Relaxed structures from a DFT study of Al on Si's site next to interstitial Li in SiO2 (P3221)

They can include metastable forms and reference structures, such as a clean host or a free molecule. Learned potentials proposed many of the starting structures, and made any amorphous part.

A periodic cell (AlLiO96Si47, charge +1, net moment 1 μB), relaxed in HSE06:
145
Lattice="-12.4556 4.3147 0 -2.4911 -12.9442 0 7.4733 4.3147 10.9336" pbc="T T T"
Si -13.645 -6.449 0.048
Si -8.636 -6.422 0.001
Si -1.178 -2.026 0.023
Si -8.663 2.233 0.022
Si -3.693 -6.205 0.096
O -4.728 -10.429 0.674
O -12.188 -6.199 0.693
O -7.217 -6.14 0.71
O -2.224 -6.069 0.682
O -9.705 -1.811 0.675
O -4.742 -1.794 0.699
O -7.235 2.475 0.723
O -12.219 2.567 0.736
O -9.696 -6.888 1.113
O -12.22 -2.509 1.088
O -7.229 -2.538 1.109
O -2.251 -2.507 1.13
O -9.742 1.785 1.135
O -4.73 1.78 1.116
O -2.257 -11.165 1.178
O -4.729 -6.771 1.169
Si -3.701 -10.886 1.835
Si -11.122 -6.639 1.82
Si -1.172 -6.563 1.826
Si -8.648 -2.265 1.818
Si -3.681 -2.252 1.824
Si -6.151 2.038 1.833
Si -11.16 2.069 1.845
Si -6.193 -6.563 1.873
O -11.602 -7.995 2.536
O -1.689 -7.937 2.473
O -9.159 -3.621 2.516
O -4.171 -3.634 2.501
O 0.78 -3.608 2.535
O -1.729 0.714 2.544
O -6.624 -7.937 2.569
O -6.62 0.687 2.575
O -3.577 -9.706 2.928
O -11.001 -5.462 2.907
O -1.069 -5.414 2.941
O -8.52 -1.096 2.916
O -6.019 3.218 2.927
O -6.052 -5.394 2.962
O -3.566 -1.117 2.963
O 1.434 -1.109 2.977
Si -2.614 -8.615 3.616
Si -10.104 -4.332 3.618
Si -7.592 -8.635 3.666
Si -5.094 -4.289 3.652
Si -0.132 -4.312 3.662
Si -7.601 0.001 3.657
Si -2.635 -0.005 3.665
Si -10.074 4.31 3.661
O -3.531 -7.484 4.3
O -11.117 -3.258 4.264
O -8.562 1.106 4.332
O 1.46 1.132 4.33
O -8.531 -7.523 4.353
O -6.021 -3.179 4.351
O -1.071 -3.233 4.405
O -3.583 1.07 4.402
O -1.676 -9.3 4.731
O 0.809 -5.036 4.747
O -9.171 -5.001 4.751
O -4.152 -4.977 4.763
O -6.714 -0.693 4.815
O -1.667 -0.693 4.758
O -9.161 3.628 4.8
O -4.183 3.606 4.791
Si -3.669 -6.356 5.444
Si 1.268 -6.433 5.406
Si 1.319 2.29 5.442
Si -8.673 -6.357 5.465
Si -6.209 -2.061 5.497
Si -1.189 -2.044 5.488
Si -8.68 2.246 5.464
Si -3.69 2.248 5.496
O -9.724 -1.938 6.035
O -7.244 -6.091 6.158
O -2.255 -6.104 6.166
O -4.795 -1.772 6.23
O 0.234 -1.783 6.197
O -7.243 2.483 6.152
O -2.256 2.502 6.181
O 2.736 2.566 6.154
O -4.75 -6.844 6.532
O 0.224 -6.873 6.555
O -7.256 -2.57 6.609
O 2.733 -2.528 6.607
O -2.265 -2.446 6.629
O -4.742 1.812 6.649
O 0.254 1.821 6.564
O -7.244 6.122 6.588
Si -8.737 -2.369 7.236
Si -6.158 -6.557 7.254
Si -1.188 -6.592 7.274
Si 1.303 -2.272 7.301
Si -3.698 -2.227 7.312
Si -6.186 2.122 7.299
Si -1.161 2.074 7.278
Si 3.778 2.055 7.275
O 3.242 -8.076 7.901
O 3.259 0.665 7.916
O -1.691 -7.945 7.985
O 0.827 -3.646 7.984
O -1.613 0.696 8.005
O -4.141 5.035 7.984
O -4.144 -3.557 8.081
O -6.612 0.816 8.155
O 3.717 -5.542 8.35
O -5.991 -5.406 8.365
O -1.038 -5.445 8.397
O -3.6 -1.007 8.418
O -1.055 3.205 8.416
O -6.079 3.327 8.361
O 1.441 -1.143 8.454
O 3.88 3.134 8.469
Si 2.347 -8.676 9.099
Si -5.088 -4.333 9.141
Si -0.101 -4.347 9.099
Al -7.716 -0.134 9.099
Si -2.519 0.001 9.117
Si 2.349 0.028 9.074
Si -0.121 4.317 9.117
Si -5.086 4.361 9.093
Li -5.13 0.041 9.211
O 1.434 -7.541 9.791
O -1.036 -3.236 9.8
O -3.556 1.048 9.832
O 1.424 1.119 9.797
O -1.073 5.399 9.83
O -6.079 -3.301 9.874
O 3.755 -3.125 9.879
O -5.995 5.44 9.853
O -4.145 -5.029 10.243
O 0.834 -5.019 10.228
O -6.564 -0.764 10.225
O -1.64 -0.732 10.227
O 3.34 -0.599 10.216
O -4.151 3.587 10.163
O 0.816 3.632 10.237
O 5.795 3.635 10.234
Si 1.311 -6.396 10.918
Si -3.659 2.272 10.928
Si 1.306 2.268 10.931

A periodic cell (AlLiO96Si47), relaxed in HSE06:
145
Lattice="-12.4556 4.3147 0 -2.4911 -12.9442 0 7.4733 4.3147 10.9336" pbc="T T T"
Si -13.645 -6.398 0.017
Si -8.617 -6.396 0.009
Si -3.718 -6.295 0.029
Si -1.191 -2.055 0.006
Si -8.665 2.243 0.012
O -4.745 -10.444 0.706
O -12.181 -6.183 0.677
O -7.206 -6.097 0.711
O -2.251 -6.055 0.68
O -9.725 -1.833 0.673
O -4.757 -1.804 0.701
O -12.23 2.537 0.72
O -7.242 2.483 0.722
O -9.689 -6.863 1.114
O -12.239 -2.511 1.098
O -7.244 -2.543 1.096
O -2.262 -2.521 1.118
O -9.746 1.784 1.119
O -4.742 1.765 1.107
O -2.246 -11.129 1.158
O -4.706 -6.712 1.246
Si -3.684 -10.884 1.836
Si -11.123 -6.624 1.807
Si -1.216 -6.551 1.803
Si -8.659 -2.272 1.812
Si -3.689 -2.264 1.818
Si -6.155 2.04 1.83
Si -11.164 2.06 1.831
Si -6.166 -6.523 1.873
O -11.603 -7.985 2.518
O -6.656 -7.9 2.547
O -1.697 -7.927 2.489
O -9.161 -3.623 2.527
O -4.177 -3.623 2.53
O 0.79 -3.614 2.533
O -1.669 0.692 2.539
O -6.633 0.69 2.569
O -11.009 -5.457 2.91
O -1.069 -5.416 2.94
O -8.525 -1.097 2.905
O -3.549 -1.105 2.936
O -6.013 3.217 2.923
O -3.567 -9.723 2.951
O -6.11 -5.368 2.999
O 1.436 -1.106 2.953
Si -7.584 -8.622 3.647
Si -2.609 -8.618 3.626
Si -10.102 -4.339 3.628
Si -2.607 -0.009 3.645
Si -10.068 4.308 3.643
Si -5.112 -4.292 3.661
Si -0.126 -4.325 3.654
Si -7.609 -0.001 3.652
O -3.532 -7.511 4.34
O -11.099 -3.266 4.296
O -8.574 1.102 4.323
O 1.461 1.121 4.322
O -8.538 -7.547 4.375
O -6.016 -3.165 4.364
O -1.053 -3.238 4.403
O -3.541 1.089 4.364
O -1.658 -9.309 4.734
O 0.825 -5.041 4.738
O -4.139 3.625 4.745
O -9.17 -5.021 4.752
O -4.167 -4.992 4.767
O -6.717 -0.688 4.807
O -1.668 -0.707 4.757
O -9.149 3.624 4.774
Si 1.287 -6.424 5.423
Si 1.326 2.274 5.44
Si -8.672 -6.372 5.475
Si -3.675 -6.361 5.458
Si -1.18 -2.054 5.489
Si -6.208 -2.048 5.505
Si -8.673 2.246 5.457
Si -3.661 2.267 5.459
O -9.713 -1.917 6.059
O -7.232 2.477 6.131
O -7.241 -6.099 6.165
O -2.258 -6.097 6.176
O -4.785 -1.757 6.223
O 0.232 -1.783 6.209
O -2.231 2.518 6.16
O 2.742 2.527 6.16
O -4.747 -6.84 6.561
O 0.229 -6.85 6.565
O -7.248 -2.57 6.609
O -2.266 -2.47 6.618
O 2.727 -2.516 6.589
O -4.717 1.834 6.595
O 0.258 1.806 6.559
O -7.236 6.117 6.607
Si -6.164 -6.564 7.27
Si -1.184 -6.571 7.282
Si -8.715 -2.335 7.267
Si 1.315 -2.26 7.314
Si -3.696 -2.235 7.302
Si 3.782 2.037 7.295
Si -6.17 2.067 7.27
Si -1.155 2.079 7.271
O 3.253 -8.058 7.906
O -1.673 -7.929 7.997
O 0.832 -3.638 7.987
O -6.545 0.718 8.04
O -1.632 0.714 8.002
O 3.287 0.657 7.964
O -4.152 5.023 7.987
O -4.16 -3.567 8.06
O -6.062 3.272 8.346
O 3.761 -5.527 8.376
O -6.006 -5.413 8.385
O -1.044 -5.418 8.399
O 1.438 -1.12 8.448
O -3.58 -1.027 8.414
O -1.038 3.217 8.402
O 3.876 3.153 8.456
Si 2.355 -8.669 9.093
Si -5.1 -4.324 9.139
Si -0.091 -4.331 9.108
Al 4.706 -4.319 9.117
Li -5.156 0.001 9.122
Si -2.526 0.004 9.117
Si 2.36 0.019 9.123
Si -5.102 4.325 9.082
Si -0.114 4.327 9.117
O 1.444 -7.544 9.799
O -1.022 -3.216 9.81
O -3.578 1.036 9.826
O 1.402 1.155 9.756
O -6.013 5.411 9.836
O -1.073 5.414 9.815
O -6.075 -3.281 9.868
O 3.766 -3.108 9.859
O -4.146 -5.017 10.238
O 0.817 -5.029 10.236
O -6.545 -0.726 10.196
O -1.635 -0.713 10.227
O -4.155 3.578 10.163
O 5.797 3.612 10.218
O 3.265 -0.576 10.314
O 0.805 3.649 10.255
Si 1.311 -6.397 10.924
Si -3.687 2.253 10.931
Si 1.295 2.266 10.92

A periodic cell (AlLiO96Si47, charge +1, net moment 1 μB), relaxed in DD-r2SCAN (41.7% exact exchange):
145
Lattice="-12.2604 4.2471 0 -2.4521 -12.7414 0 7.3562 4.2471 10.7833" pbc="T T T"
Si -13.421 -6.32 0.049
Si -8.48 -6.296 0.005
Si -6.059 -1.99 0
Si -1.15 -1.98 0.021
Si -8.512 2.227 0.022
Si -3.63 -6.069 0.124
O -4.605 -10.26 0.632
O -11.953 -6.095 0.644
O -2.144 -5.985 0.63
O -9.507 -1.782 0.632
O -7.051 -6.036 0.67
O -4.623 -1.763 0.656
O -7.072 2.446 0.674
O -11.982 2.518 0.685
O -9.497 -6.777 1.134
O -11.982 -2.483 1.103
O -7.069 -2.5 1.134
O -4.608 1.752 1.135
O -2.175 -10.994 1.2
O -4.61 -6.656 1.208
O -2.174 -2.478 1.151
O -9.539 1.756 1.157
Si -3.63 -10.74 1.811
Si -10.936 -6.558 1.793
Si -1.139 -6.49 1.797
Si -8.501 -2.255 1.796
Si -3.614 -2.243 1.801
Si -10.971 2.011 1.817
Si -6.041 1.985 1.808
Si -6.082 -6.476 1.858
O -1.688 -7.855 2.404
O -9.038 -3.611 2.444
O -4.136 -3.623 2.43
O -11.448 -7.913 2.458
O -6.544 -7.853 2.496
O 0.753 -3.599 2.459
O -6.545 0.634 2.497
O -1.723 0.655 2.465
O -3.545 -9.599 2.93
O -10.858 -5.42 2.908
O -1.074 -5.372 2.928
O -8.415 -1.123 2.918
O -5.948 3.123 2.93
O -5.998 -5.345 2.976
O -3.532 -1.145 2.962
O 1.381 -1.132 2.97
Si -7.495 -8.5 3.617
Si -2.6 -8.481 3.57
Si -9.973 -4.269 3.569
Si -5.047 -4.222 3.608
Si -0.152 -4.249 3.606
Si -7.51 0 3.607
Si -2.618 -0.007 3.613
Si -9.945 4.241 3.607
O -3.503 -7.331 4.21
O -10.965 -3.171 4.172
O -8.455 1.125 4.24
O 1.413 1.152 4.233
O -8.42 -7.369 4.26
O -5.953 -3.086 4.261
O -1.076 -3.144 4.298
O -3.546 1.098 4.298
O -1.666 -9.111 4.703
O -9.051 -4.885 4.723
O -4.109 -4.858 4.736
O 0.777 -4.92 4.717
O -1.66 -0.641 4.729
O -6.628 -0.637 4.784
O -9.04 3.61 4.765
O -4.126 3.598 4.759
Si 1.264 -6.313 5.333
Si -8.521 -6.236 5.392
Si -3.598 -6.234 5.372
Si -6.097 -1.999 5.425
Si -1.152 -1.992 5.407
Si -8.524 2.237 5.387
Si -3.607 2.241 5.416
Si 1.32 2.278 5.365
O -9.524 -1.91 5.916
O -7.08 -5.988 6.037
O -2.168 -6.007 6.043
O -7.072 2.455 6.017
O -2.158 2.466 6.049
O 2.753 2.528 6.025
O 0.285 -1.758 6.065
O -4.667 -1.736 6.106
O 0.272 -6.769 6.503
O -4.625 -6.735 6.489
O 0.313 1.797 6.517
O -7.076 6.02 6.54
O -7.095 -2.517 6.562
O 2.751 -2.481 6.564
O -2.178 -2.418 6.569
O -4.607 1.792 6.59
Si -8.589 -2.355 7.137
Si -6.05 -6.479 7.158
Si -1.153 -6.51 7.175
Si 1.301 -2.253 7.197
Si -3.62 -2.217 7.208
Si -1.118 2.022 7.176
Si 3.738 2.004 7.173
Si -6.07 2.054 7.186
O -1.683 -7.86 7.841
O -9.082 -3.746 7.761
O 0.799 -3.622 7.839
O 3.189 0.623 7.775
O -4.11 4.907 7.827
O -4.104 -3.549 7.922
O -1.596 0.644 7.852
O -6.517 0.732 7.965
O 3.619 -5.499 8.272
O -5.928 -5.371 8.302
O -1.043 -5.394 8.317
O -3.549 -1.035 8.335
O -1.062 3.118 8.336
O -6.011 3.21 8.292
O 1.392 -1.152 8.365
O 3.797 3.053 8.38
Si 2.286 0.033 8.947
Si 2.288 -8.54 8.974
Si -5.037 -4.263 9.015
Si -0.119 -4.275 8.974
Al -7.607 -0.144 8.951
Si -2.488 0.001 8.989
Si -5.038 4.283 8.964
Si -0.145 4.253 8.993
Li -5.061 0.039 9.062
O 1.39 -7.387 9.622
O -1.038 -3.143 9.632
O 1.375 1.143 9.628
O -6.007 -3.193 9.693
O 3.635 -3.055 9.721
O -3.512 1.068 9.656
O -5.935 5.387 9.675
O -1.079 5.363 9.655
O -4.105 -4.9 10.146
O 0.808 -4.898 10.119
O -6.489 -0.7 10.128
O -1.62 -0.674 10.127
O 3.268 -0.557 10.097
O -4.106 3.573 10.062
O 0.779 3.619 10.137
O 5.681 3.613 10.129
Si 1.307 -6.274 10.767
Si -3.586 2.254 10.775

A periodic cell (AlLiO96Si47), relaxed in DD-r2SCAN (41.7% exact exchange):
145
Lattice="-12.2604 4.2471 0 -2.4521 -12.7414 0 7.3562 4.2471 10.7833" pbc="T T T"
Si -13.423 -6.272 0.022
Si -8.466 -6.276 0.013
Si -3.645 -6.168 0.023
Si -1.159 -2.001 0.006
Si -8.513 2.235 0.015
O -11.947 -6.078 0.629
O -2.169 -5.955 0.631
O -9.528 -1.801 0.628
O -4.618 -10.281 0.66
O -7.044 -6.006 0.672
O -4.635 -1.768 0.659
O -11.986 2.492 0.669
O -7.077 2.454 0.674
O -9.494 -6.755 1.138
O -12.003 -2.477 1.116
O -7.083 -2.504 1.117
O -2.179 -2.48 1.143
O -4.617 1.733 1.127
O -9.54 1.755 1.145
O -2.162 -10.96 1.187
O -4.582 -6.609 1.256
Si -3.612 -10.736 1.815
Si -10.94 -6.54 1.781
Si -1.185 -6.47 1.775
Si -6.047 -6.449 1.847
Si -8.511 -2.261 1.786
Si -3.618 -2.247 1.797
Si -10.974 2.004 1.806
Si -6.042 1.986 1.803
O -11.45 -7.9 2.443
O -1.697 -7.84 2.417
O -9.039 -3.613 2.449
O -6.556 -7.825 2.476
O -4.135 -3.602 2.465
O 0.762 -3.603 2.459
O -6.554 0.639 2.492
O -1.664 0.641 2.473
O -3.536 -9.608 2.949
O -10.866 -5.412 2.91
O -1.076 -5.37 2.934
O -8.418 -1.123 2.904
O -3.517 -1.125 2.938
O 1.383 -1.127 2.948
O -5.935 3.126 2.922
O -6.027 -5.33 2.993
Si -7.483 -8.487 3.598
Si -2.595 -8.48 3.577
Si -9.97 -4.272 3.577
Si -0.147 -4.257 3.603
Si -5.057 -4.225 3.616
Si -7.515 -0.003 3.6
Si -2.592 -0.006 3.602
Si -9.94 4.241 3.59
O -3.503 -7.353 4.249
O -10.944 -3.171 4.201
O -8.462 1.12 4.231
O 1.413 1.142 4.228
O -8.422 -7.382 4.269
O -5.956 -3.085 4.273
O -1.057 -3.143 4.3
O -3.512 1.117 4.27
O -1.647 -9.118 4.702
O -9.047 -4.899 4.722
O -4.12 -4.87 4.744
O 0.791 -4.92 4.713
O -1.664 -0.65 4.738
O -9.028 3.607 4.739
O -4.097 3.614 4.728
O -6.626 -0.638 4.771
Si 1.285 -6.301 5.35
Si -8.518 -6.247 5.397
Si -3.601 -6.237 5.387
Si -6.096 -1.993 5.43
Si -1.145 -1.999 5.415
Si -8.522 2.235 5.38
Si -3.59 2.256 5.392
Si 1.324 2.266 5.364
O -9.512 -1.885 5.943
O -7.078 -5.997 6.043
O -7.069 2.449 6.002
O -2.148 2.483 6.043
O 2.754 2.492 6.036
O -2.17 -5.999 6.054
O 0.281 -1.753 6.086
O -4.657 -1.731 6.095
O -4.622 -6.73 6.516
O 0.278 -6.748 6.513
O 2.738 -2.474 6.538
O -4.596 1.803 6.548
O 0.307 1.787 6.508
O -7.072 6.013 6.547
O -7.086 -2.518 6.562
O -2.179 -2.44 6.565
Si -6.055 -6.482 7.173
Si -1.147 -6.492 7.183
Si -8.564 -2.318 7.17
Si -3.62 -2.224 7.201
Si 1.313 -2.241 7.216
Si -6.065 2.011 7.166
Si -1.118 2.027 7.174
Si 3.743 1.985 7.191
O -9.069 -3.724 7.765
O 0.801 -3.614 7.846
O 3.22 0.613 7.821
O -4.115 4.901 7.834
O -1.667 -7.847 7.85
O -4.118 -3.555 7.91
O -6.471 0.657 7.882
O -1.616 0.66 7.855
O 3.666 -5.48 8.3
O -5.942 -5.371 8.316
O -1.045 -5.373 8.322
O -3.538 -1.049 8.33
O -1.048 3.129 8.328
O -5.995 3.172 8.273
O 1.392 -1.13 8.366
O 3.803 3.069 8.367
Si 2.3 -8.532 8.966
Si -5.049 -4.254 9.016
Si -0.111 -4.262 8.986
Al 4.597 -4.25 8.99
Li -5.094 0.001 8.994
Si -2.5 0.003 8.992
Si 2.302 0.025 8.997
Si -5.051 4.255 8.956
Si -0.136 4.262 8.994
O 1.398 -7.388 9.625
O -1.031 -3.129 9.644
O 1.361 1.178 9.589
O -1.076 5.375 9.644
O -6.006 -3.18 9.695
O 3.68 -3.009 9.68
O -3.537 1.056 9.656
O -5.95 5.366 9.66
O -4.108 -4.893 10.141
O 0.789 -4.909 10.134
O -6.472 -0.666 10.098
O -1.622 -0.661 10.127
O -4.111 3.565 10.06
O 5.687 3.599 10.116
O 3.198 -0.52 10.204
O 0.772 3.635 10.151
Si 1.309 -6.276 10.772
Si -3.615 2.238 10.779
Si 1.29 2.256 10.772

A periodic cell (AlLiO96Si47), relaxed in r2SCAN:
145
Lattice="-12.2978 4.2601 0 -2.4596 -12.7802 0 7.3787 4.2601 10.8319" pbc="T T T"
Si -13.462 -6.281 0.025
Si -8.484 -6.287 0.016
Si -3.653 -6.178 0.022
Si -1.157 -1.995 0.006
Si -8.531 2.253 0.015
O -4.603 -10.302 0.638
O -11.96 -6.086 0.609
O -2.149 -5.967 0.604
O -9.529 -1.79 0.612
O -4.622 -1.758 0.642
O -11.995 2.51 0.646
O -7.036 -6.022 0.655
O -7.069 2.475 0.653
O -12.013 -2.497 1.141
O -7.077 -2.521 1.147
O -2.142 -11.01 1.22
O -9.498 -6.786 1.167
O -2.159 -2.495 1.173
O -9.54 1.75 1.173
O -4.601 1.729 1.156
O -4.565 -6.636 1.288
Si -3.618 -10.78 1.824
Si -10.97 -6.57 1.789
Si -1.184 -6.5 1.778
Si -8.531 -2.277 1.796
Si -3.623 -2.263 1.808
Si -11 1.999 1.812
Si -6.053 1.982 1.811
Si -6.055 -6.483 1.859
O -11.493 -7.952 2.43
O -1.709 -7.891 2.403
O -9.072 -3.653 2.435
O 0.762 -3.645 2.442
O -6.572 -7.883 2.467
O -4.154 -3.64 2.456
O -6.579 0.611 2.478
O -1.678 0.614 2.463
O -10.925 -5.446 2.946
O -8.468 -1.145 2.944
O -3.569 -9.655 2.984
O -6.067 -5.366 3.029
O -1.103 -5.404 2.964
O 1.362 -1.15 2.983
O -3.552 -1.147 2.979
O -5.974 3.116 2.96
Si -7.515 -8.514 3.616
Si -2.615 -8.505 3.592
Si -10.013 -4.285 3.592
Si -0.159 -4.27 3.614
Si -5.086 -4.238 3.634
Si -7.548 -0.003 3.618
Si -2.615 -0.005 3.622
Si -9.985 4.254 3.605
O -3.539 -7.358 4.247
O -11 -3.162 4.197
O -8.507 1.142 4.229
O 1.392 1.164 4.224
O -8.467 -7.385 4.262
O -6.001 -3.078 4.271
O -1.083 -3.13 4.288
O -3.549 1.139 4.27
O -1.654 -9.116 4.744
O -9.08 -4.886 4.765
O -4.138 -4.855 4.791
O 0.788 -4.906 4.756
O -6.648 -0.61 4.815
O -1.675 -0.621 4.786
O -9.063 3.647 4.782
O -4.115 3.654 4.779
Si -8.538 -6.256 5.42
Si 1.295 -6.308 5.372
Si -3.607 -6.246 5.413
Si -1.141 -1.996 5.436
Si -8.542 2.254 5.404
Si -3.597 2.272 5.421
Si 1.336 2.285 5.387
Si -6.109 -1.988 5.456
O -9.513 -1.881 5.943
O -7.073 -6.002 6.048
O -7.063 2.474 6.003
O -2.129 2.498 6.05
O 2.793 2.51 6.038
O -2.149 -6.007 6.058
O 0.311 -1.751 6.086
O -4.643 -1.727 6.1
O -4.609 -6.759 6.571
O 0.308 -6.778 6.565
O -7.082 -2.528 6.618
O -2.156 -2.466 6.612
O 2.777 -2.492 6.592
O -4.587 1.799 6.605
O 0.339 1.788 6.561
O -7.065 6.018 6.596
Si -6.069 -6.513 7.206
Si -1.143 -6.522 7.215
Si -8.588 -2.331 7.202
Si 1.323 -2.257 7.248
Si -3.621 -2.246 7.23
Si -6.083 2.009 7.197
Si -1.112 2.024 7.207
Si 3.763 1.982 7.222
O -9.099 -3.761 7.78
O 3.226 0.59 7.835
O -4.135 4.886 7.844
O -1.676 -7.901 7.861
O 0.798 -3.651 7.86
O -4.135 -3.599 7.92
O -6.508 0.633 7.894
O -1.613 0.63 7.867
O -6.04 3.162 8.336
O 3.643 -5.511 8.356
O -5.986 -5.408 8.38
O -1.071 -5.408 8.382
O -3.556 -1.073 8.387
O 1.372 -1.145 8.421
O -1.075 3.121 8.389
O 3.796 3.063 8.423
Si 2.296 -8.555 9.006
Si -0.123 -4.274 9.027
Al 4.588 -4.263 9.031
Li -5.117 0 9.033
Si -2.507 0.002 9.033
Si 2.298 0.026 9.038
Si -5.081 4.269 8.997
Si -0.148 4.275 9.034
Si -5.077 -4.268 9.057
O 1.377 -7.393 9.646
O 1.345 1.2 9.614
O -6.047 -3.171 9.715
O -1.058 -3.121 9.665
O 3.657 -3.003 9.705
O -3.557 1.077 9.678
O -5.994 5.403 9.68
O -1.1 5.411 9.665
O -4.128 3.607 10.129
O -4.124 -4.878 10.21
O 0.787 -4.895 10.203
O -6.508 -0.642 10.167
O -1.621 -0.633 10.2
O 5.699 3.641 10.185
O 0.771 3.674 10.219
O 3.204 -0.495 10.269
Si 1.32 -6.285 10.819
Si -3.618 2.258 10.828
Si 1.301 2.274 10.822

A periodic cell (AlLiO96Si47, charge +1, net moment 1 μB), relaxed in HSEsol:
145
Lattice="-12.3311 4.2716 0 -2.4662 -12.8149 0 7.3987 4.2716 10.8366" pbc="T T T"
Si -8.536 -6.345 0.003
Si -1.152 -1.984 0.022
Si -8.562 2.231 0.022
Si -13.5 -6.371 0.051
Si -3.636 -6.123 0.087
O -4.634 -10.323 0.633
O -12.025 -6.137 0.648
O -2.158 -5.994 0.644
O -9.564 -1.789 0.632
O -7.099 -6.081 0.67
O -4.651 -1.77 0.659
O -12.05 2.546 0.693
O -7.116 2.456 0.679
O -9.556 -6.824 1.141
O -12.056 -2.491 1.107
O -7.112 -2.517 1.134
O -4.636 1.754 1.137
O -2.191 -11.064 1.21
O -4.635 -6.714 1.178
O -2.184 -2.483 1.154
O -9.598 1.763 1.162
Si -3.653 -10.796 1.821
Si -11.001 -6.593 1.803
Si -1.147 -6.513 1.808
Si -8.55 -2.262 1.8
Si -3.63 -2.245 1.807
Si -11.034 2.03 1.828
Si -6.074 1.998 1.815
Si -6.112 -6.522 1.851
O -1.689 -7.891 2.414
O -4.141 -3.632 2.447
O -11.505 -7.955 2.479
O -6.561 -7.902 2.514
O -9.083 -3.625 2.455
O 0.761 -3.611 2.475
O -6.57 0.641 2.517
O -1.73 0.671 2.492
O -3.566 -9.639 2.935
O -10.92 -5.44 2.914
O -1.077 -5.394 2.948
O -8.463 -1.118 2.922
O -5.978 3.151 2.934
O -6 -5.378 2.963
O -3.554 -1.138 2.97
O 1.391 -1.13 2.985
Si -7.531 -8.55 3.633
Si -2.608 -8.525 3.581
Si -10.025 -4.29 3.582
Si -0.146 -4.269 3.629
Si -5.058 -4.246 3.619
Si -7.547 -0.001 3.623
Si -2.632 -0.004 3.637
Si -9.997 4.268 3.628
O -3.519 -7.373 4.226
O -11.027 -3.192 4.192
O -8.463 -7.413 4.275
O -1.079 -3.166 4.331
O -5.989 -3.121 4.278
O -8.5 1.126 4.262
O -3.577 1.092 4.334
O 1.421 1.156 4.258
O -1.671 -9.164 4.719
O -9.096 -4.914 4.738
O 0.792 -4.948 4.74
O -4.121 -4.886 4.755
O -6.664 -0.653 4.802
O -1.669 -0.647 4.754
O -9.089 3.629 4.789
O -4.158 3.608 4.788
Si 1.271 -6.352 5.358
Si -8.573 -6.275 5.413
Si -3.617 -6.273 5.395
Si -6.138 -2.025 5.446
Si -1.164 -2.005 5.441
Si -8.584 2.243 5.414
Si 1.32 2.29 5.392
Si -3.647 2.243 5.454
O -9.582 -1.919 5.946
O -7.129 -6.02 6.068
O -2.185 -6.04 6.076
O 0.274 -1.758 6.111
O -4.705 -1.75 6.135
O -7.13 2.471 6.058
O -2.196 2.48 6.098
O 2.754 2.548 6.065
O -4.658 -6.779 6.508
O 0.269 -6.813 6.529
O 0.296 1.806 6.538
O -7.143 -2.544 6.587
O 2.749 -2.507 6.584
O -2.201 -2.433 6.603
O -4.66 1.789 6.629
O -7.128 6.051 6.558
Si -6.086 -6.513 7.187
Si -1.161 -6.548 7.208
Si -8.639 -2.366 7.172
Si 1.303 -2.264 7.238
Si -3.65 -2.225 7.244
Si -1.135 2.036 7.216
Si 3.755 2.018 7.208
Si -6.123 2.084 7.234
O -9.132 -3.766 7.797
O 3.213 0.626 7.813
O -1.689 -7.907 7.879
O 0.804 -3.643 7.883
O -1.602 0.648 7.9
O -4.122 4.938 7.865
O -4.125 -3.563 7.971
O -6.577 0.769 8.049
O 3.644 -5.526 8.309
O -5.958 -5.399 8.335
O -6.051 3.258 8.328
O -1.047 -5.427 8.356
O 1.407 -1.158 8.411
O -3.581 -1.03 8.37
O -1.068 3.139 8.379
O 3.825 3.07 8.422
Si 2.307 -8.589 9.016
Si -0.118 -4.305 9.02
Al -7.677 -0.138 9.033
Si -2.505 -0.003 9.034
Si 2.309 0.032 8.993
Si -5.057 4.317 9.008
Si -0.14 4.274 9.037
Si -5.061 -4.294 9.062
Li -5.098 0.039 9.125
O 1.396 -7.436 9.667
O -1.052 -3.177 9.683
O -3.537 1.065 9.712
O 1.385 1.145 9.675
O -5.957 5.425 9.726
O -1.085 5.382 9.707
O -6.048 -3.237 9.754
O 3.697 -3.066 9.773
O -4.12 3.591 10.103
O -4.118 -4.938 10.19
O 0.815 -4.933 10.17
O -6.518 -0.723 10.17
O -1.632 -0.691 10.172
O 3.295 -0.547 10.156
O 0.794 3.637 10.182
O 5.724 3.641 10.177
Si 1.313 -6.317 10.818
Si -3.608 2.266 10.827
Si 1.306 2.266 10.834
